Computed values

At the r²SCAN level, CsNaCrCl6 in P312, trigonal shows a softest optical mode frequency at q = 0 (negative if unstable) of -405.4 1/cm.

At the r²SCAN level, Mg3BN3 in P4/mmm, tetragonal (-2.4% uniaxial strain along [110]) shows a total energy per atom referenced to zero strain of 3.236 meV atom⁻¹ and a uniaxial normal stress (compression negative) of -4.068 GPa.

At the HSE06 level, Na2YBiO4 in P2/m, monoclinic shows a heat of formation of -2.05 eV per atom.

At the WC level, SrCaNBr in R-3m (remark: doubtful) shows a directionally averaged hole effective mass (harmonic mean) of 2.583 m₀.